First-principles data

gaseous Sn(Me-amd)2, name: bis(N,N'-dimethylacetamidinato)tin by ωB97M-V//ωB97X-D3(BJ) => N 2p contribution to the hole orbital after ionisation without geometry relaxation 86 %, H 1s contribution to the hole orbital after ionisation without geometry relaxation 10 %, √⟨r²⟩ of the orbital emptied upon vertical ionization 1.9 angstrom
gaseous CrO2(NEtMe)2, name: bis(ethylmethylamido)dioxochromium by ωB97M-V//ωB97X-D3(BJ) (remark: spin-contaminated) => N 2p contribution to the hole orbital after ionisation without geometry relaxation 73 %, H 1s contribution to the hole orbital after ionisation without geometry relaxation 11 %, C 2p contribution to the hole orbital after ionisation without geometry relaxation 6 %, O 2p contribution to the hole orbital after ionisation without geometry relaxation 6 %, √⟨r²⟩ of the orbital emptied upon vertical ionization 2.2 angstrom